{"compound": "zinc-blende GaAs", "space_group": "F-43m", "system": "Re on Ga's site", "method": "DD-RSH-CAM", "distance from the Re atom to its nearest neighbour, As (charge +1) [Å]": 2.40, "displacement of the Re atom from the lattice site (charge +1) [Å]": 0.06, "distance from the Re atom to its nearest neighbour, As (charge 0) [Å]": 2.39, "displacement of the Re atom from the lattice site (charge 0) [Å]": 0.04, "distance from the Re atom to its nearest neighbour, As (charge -1) [Å]": 2.37, "displacement of the Re atom from the lattice site (charge -1) [Å]": 0.10}